1. fcc Rh(111) / Ti-terminated C49 TiSi2(010) junction, bottom layer named first, 12:6 surface-cell coincidence, residual strain ≤ 1.8%, close-packed rows at 14° to those of the preceding crystal: r2SCAN + Landauer transport (remark: this method missed its lab check on sharp joins of pure metals; an idealized interface) RA 7.47 fΩ m², mean electron reflectivity seen from the lower Rh 95.5 %, ⟨R⟩ from the top TiSi₂ side 53.8 %, Landauer conductance per unit cross-sectional area 0.09996 ×10¹⁵ S/m²